DFT results

When the electron-impact fragmentation of GeH2(GeH3) gas into the cation GeH(GeH3)⁺ and the atomic anion H⁻ is calculated with PBE0-D3(BJ)//ωB97X-D3(BJ) (remark: not checked against measurements), the thermodynamic threshold energy at 0 K is 10.03 eV.
We ran rev-vdW-DF2 on the reaction AlCpCl2* → AlCpCl* + Cl* on Al-terminated Al3Ta(110) and found that its Al-Cl bond length in the transition state (breaking bond) is 5.52 angstrom, its absolute value of the transition-state imaginary frequency, frozen slab is 37 cm^-1, its net Bader charge of the adsorbate at the transition state is -1.30 e and its change in forward activation energy on including zero-point energy is -0.02 eV.
We ran PBEsol on the band of the N-H stretch of NH bonded to two Si (the lower in wavenumber of 2 such; one mode per cell) at the reacting site after the step N-H* + Hf(OMe)4 → N-Hf(OMe)3* + MeOH on β-Si3N4(0001) with 6.0 NH2/nm² and 6.0 NH/nm² (1.5 nm² cell) (remark: such values missed their lab check in r2SCAN+rVV10; the product may have lower forms) and found that its harmonic frequency is 3363 cm^-1.
When an M-phase (P21/c) Hf0.5Zr0.5O2 (110) film with 12 layers of metal ions and vacuum on both sides (Hf and Zr in alternate planes, bare) is calculated with r2SCAN+rVV10 (remark: not checked against measurements; the k-mesh can miss a band edge), the EA (bulk band edge, higher-vacuum-level surface) is 1.90 eV and the electron affinity measured from the bulk EC to the lower of the two surface vacuum levels is 1.78 eV.
We ran RPA@PBEsol//r2SCAN+rVV10 on Ta(110) with adsorbed SiCl4 and no other surface species or termination layer (coverage 0.81 per nm², intact) (remark: not checked against measurements; at best metastable, as a reacted form is lower in r2SCAN+rVV10) and found that its adsorption energy (negative if bound) is -0.15 eV.
We ran ωB97M-V/SMD//B3LYP-D4 on the aqueous reaction H3PO4 + Sn(OH)3(OGa(OH)2(H2O)) → Sn(OH)3(OP(O)(OH)2) + Ga(OH)3(H2O) (undissociated molecules at 1 mol/L in pure water, no explicit solvent) (remark: checked against only a few measurements) and found that its G(products) − G(reactants) at 25 °C is -6.1 kJ/mol and its reaction energy (electronic, no ZPE or thermal corrections) is 3.6 kJ/mol.
We ran HSE06 on r2SCAN geometries on an H atom (neighbours In at 1.88 Å (which has 5 O), In at 2.05 Å (4 O); nearest O at 2.56 and 2.57 Å) at an O vacancy holding two H (charge 0; as two H on metals; the missing O was bonded to 2 In and 1 Ga; nearest metals Ga at 1.8 Å, In at 2.1 Å, In at 2.4 Å, Ga at 3.4 Å and Zn at 3.5 Å) in In-Ga-Zn oxide (amorphous, 3:1:2 metal atomic ratio) (remark: such values missed their lab check, which had only other elements; a learned potential made the glass) and found that its ²H quadrupole coupling constant C_Q is 0.038 MHz and its EFG tensor asymmetry is 0.61.
When anatase-phase TiO2 with 1 Be substituted for Ti and 2 H inserted interstitially in a cell of 8 formula units (lowest arrangement found, stress-free) is calculated with LDA (remark: the same calculation in r2SCAN+rVV10 missed its lab check; the rutile cell is partly reconstructed; these methods wrongly put other TiO2 phases below rutile), the relative energy (rutile = 0) is 33.8 meV per formula unit.
When the ligand transfer F* + AlCl(CH3)2 → CH3* + AlFCl(CH3), which hands CH3 to a top Hf atom (originally bonded to 5 F and 3 O; already with 2 CH3 in place of as many F) on fluorinated monoclinic HfO2(-111), with 18.3 F per nm² (1.31 nm² cell) is calculated with r2SCAN+rVV10 (remark: a surface atom is also pulled from its site; the starting surface has a lower form; the surface is metastable, as it has a lower form), the new C–Hf bond length in the product is 2.17 angstrom.
We ran r²SCAN on the H interstitial in diniobium nitride (Nb2N) (P-31m) (another low site, H next to 6 Nb and 2 N, 2.17 Å from the nearest ideal Nb site) and found that its net Bader charge of hydrogen is -0.63 e and its V_Bader(H) is 4.6 Å^3.
We ran r2SCAN with semicore states on a Zn atom (bonded to 4 O at 1.94 to 2.08 Å) in amorphous In-Zn oxide (In:Zn = 1:1) (defect-free, quenched sample 2) (remark: such values missed their lab check; a learned potential made the glass) and found that its ⁶⁷Zn C_Q is 22.6 MHz.
When a random atom in non-crystalline InGaZnO4 formed by cooling at 270 kelvin per picosecond (defect-free) is calculated with HSE06 ΔSCF on r2SCAN geometries (remark: not checked against measurements; a learned potential made the glass), the site-averaged O 1s CLS in 1 In + 1 Ga + 2 Zn coordination (7 sites, site BE minus mean O BE in the defect-free film) is 0.21 eV, the O 1s core-level binding energy shift relative to the O average in the defect-free film, averaged over the 3 sites bonded to 1 In and 2 Zn is -0.90 eV, the O 1s core-level binding energy shift relative to the O average in the defect-free film, averaged over the 5 sites bonded to 1 In and 3 Zn is -0.06 eV, the mean Zn 2p binding energy of 16 sites minus that of all Zn atoms in the defect-free film is -0.05 eV, the Zn 2p core-level binding energy shift relative to the Zn average in the defect-free film (minimum over 16 sites) is -0.53 eV and the highest of 16 site-resolved zinc 2p binding-energy shifts, with the zinc mean in the defect-free film taken as zero is 0.57 eV.
We ran transition-state theory on r2SCAN+rVV10 on Mo(C6H6)2 adsorbed on a full inhibitor layer of butanethiol (bound by BuSH → C4H9S* + ½ H2; 5.6 per nm²), less one molecule per cell, on bare TiN(100) (1.78 nm² cell, gas at 10 Pa) (remark: not checked against measurements; a structure isn't fully relaxed; the reference layer relaxed to a lower form; with estimated vibrations) and found that its log10 of the equilibrium site occupancy (fraction of sites) by the intact molecule at 250 °C, neglecting reactions is -7.6.
We ran r2SCAN+rVV10 on polar orthorhombic (Pca21) Hf0.5Zr0.5O2 with Si on 6.25% of the cation sites (clamped to the polar phase's (001) plane at -1% biaxial strain, in its own lowest orientation, one quasi-random Hf15Zr15Si2O64 cell) and found that its cell volume per cation is 32.87 Å^3 and its half the trace of the in-plane stress tensor (tensile positive) is -4.0 GPa.
We ran B2GP-PLYP-D3(BJ)//ωB97X-D3(BJ) on the gas-phase dissociative electron attachment e⁻ + AlCl(NMe2)2 → Al(NMe2)2 + Cl⁻ (remark: not checked against measurements) and found that its thermodynamic threshold energy at 0 K is 1.70 eV.
We ran harmonic transition-state theory on RPBE//rev-vdW-DF2 on the reaction SiCl3N(CH3)2* → SiCl2N(CH3)2* + Cl* on Si-terminated Mo3Si(110) and found that its log10 kb (s⁻¹ per site, unit coverages) at 300 °C is -1.1 and its log10 of the probability of reaction per surface impingement from the gas at 300 °C is -17.2.
We ran PBEsol on rescaled r2SCAN geometries on an unsupported (111) film with a thickness of 1.15 nm, made of aluminum (Al) (Fm-3m) (5 atomic layers, with 7.3 N atoms/nm² adsorbed in an ordered layer on the top face) (remark: this method missed its lab check on elements' work functions) and found that its average work function of the top and bottom surfaces is 3.78 eV.
We ran harmonic transition-state theory on optB88-vdW//rev-vdW-DF2 on the reaction SiN(CH3)2* + H* → HN(CH3)2* + Si* on Si-terminated C49-TiSi2(021) (axes a < c < b) (remark: the same calculation in rev-vdW-DF2 missed its lab check on barriers; the saddle is only one stage's, and another may be higher; DFT didn't follow the whole path) and found that its log10(kf/s⁻¹) at 200 °C, per site at unit coverages is -2.0, its log10(kf/s⁻¹) at 300 °C, per site at unit coverages is 0.6, its log10(kf/s⁻¹) at 400 °C, per site at unit coverages is 2.4 and its log10 kb (s⁻¹ per site, unit coverages) at 300 °C is 5.4.
We ran rev-vdW-DF2 on the reaction Ru(C6H6)(tmm)* → Ru(CH2C(CH)CH2)(C6H6)* + H* on Ru(0001) precovered with 12.6 O per nm² (1.59 nm² cell, tmm: trimethylenemethane) (remark: this method missed its lab check on clean surfaces' barriers; the barrier may be too low, as DFT didn't follow the whole path; it binds differently on the clean surface; the clean surface's cell may differ in width) and found that its coverage-induced shift of the transition-state energy from its clean-surface value, both relative to the gas phase is 1.25 eV.
When a Ga atom (bonded to 4 O at 1.81 to 1.91 Å) (the higher in coupling of 2 such) in a-GaZnO (Ga:Zn = 2:1) (defect-free, quenched sample 2) is calculated with LAK on r2SCAN geometries (remark: such values missed their lab check; a learned potential made the glass), the C_Q (e²qQ/h) of ⁷¹Ga is 27.8 MHz.
We ran ωB97M-V without VV10//ωB97X-D3(BJ) on gaseous SbF5 (name: antimony pentafluoride) (remark: not checked against measurements) and found that its static isotropic electronic polarizability α_iso is 5.48 Å^3.
When oxygen vacancy in amorphous In–Ga–O (In:Ga = 1:2) (mean over sites) is calculated with r²SCAN (remark: a learned potential made the glass; not checked against measurements; the RPA puts such levels lower in energy; some of its traps are shallow in r2SCAN, and may ionise in a larger cell), the charge-state transition level (0/2+) under the CBM is -0.16 eV, the CTL (+2/0) depth from the CBM, including any downhill hop at each charge is -0.31 eV and the Ec − Et(+2/0), both charges kept at one site is 0.00 eV.
When Pca21-phase ZrO2 with Nb on 12.5% and vacancies on 3.12% of the cation sites, the vacancies compensating the dopant charge (stress-free, one quasi-random Zr27Nb4O64 cell, single domain, axis 1 the long one and 3 along the polarization as counted from fluorite) is calculated with PBEsol (remark: not checked against measurements), the elastic modulus C11 is 311 GPa, the elastic modulus C22 is 322 GPa, the elastic modulus C33 is 317 GPa, the elastic modulus C23 is 98 GPa, the elastic modulus C13 is 82 GPa and the elastic modulus C12 is 112 GPa.
When the gas-phase reaction In(NEt2) → InH + EtN=CHMe is calculated with transition-state theory on ωB97M(2)//PBE0-D3(BJ) (remark: not checked against measurements; the saddle lies below the separated products), the log10 of the high-pressure-limit rate constant in s⁻¹ at 200 °C is 0.1, the log10 of the high-pressure-limit rate constant in s⁻¹ at 300 °C is 2.6 and the log10 of the high-pressure-limit rate constant in s⁻¹ at 400 °C is 4.3.